First-principles data

| crystal | symmetry | system | theory | remark | average electron effective mass [m0] |
|---|---|---|---|---|---|
| SrAl$_{2}$HfO$_{6}$ | #44 | - | GGA-PBE | - | 1.12 |
| InAlO3 | R-3c | - | PBE+D3 | - | 0.26 |
| monoclinic InGaAl2P4 | Cm | - | LDA | - | 0.33 |
| AsNbO4 | Pna21 | +0.8% uniaxial strain along [001] | GGA-PBEsol | doubtful | 2.68 |
| Ge4SSeTe2 | - | sheet, +2% biaxial strain in its plane | rev-vdW-DF2 | - | 0.20 |
| AuScO$_{2}$ | #194 | +3% isotropic strain within the (0001) plane | RPBE | - | 0.58 |
| silver(I) carbonate | #15 | cell parameters taken from K$_{2}$CO$_{3}$ | GGA-PBE | - | 0.58 |
| Ag3Cu3N2 | P-4m2 | -1.5% uniaxial strain along [110] | LDA | - | 0.62 |
| Ca4Al6O13 | I-43m | -3% biaxial strain in the (001) plane, other dimensions held | GGA-PBE | - | 0.47 |
| Ruddlesden–Popper Li$_{2}$SrTa$_{2}$O$_{7}$ | #139 | - | r²SCAN | - | 0.45 |
| ordered LiCl$_{0.75}$Br$_{0.25}$ | #12 | - | GGA-PBE | - | 0.45 |
| Na4TeO5 | P-1 | at 8 GPa | GGA-PBE | - | 0.46 |
| Cu$_{2}$InAlO$_{4}$ | #12 | -0.5% isotropic strain within the (010) plane | PBE+U+D3 | - | 0.47 |
| CuBiO$_{2}$ | #71 | biaxially strained by -2.25% in the (010) plane, cell otherwise fixed | LAK | - | 0.40 |
| tetragonal CaCsIBr2 | P4/mmm | - | r²SCAN+D3(BJ) | - | 0.66 |
| MgMnF$_{4}$ | #65 | - | GGA-PBEsol | - | 0.51 |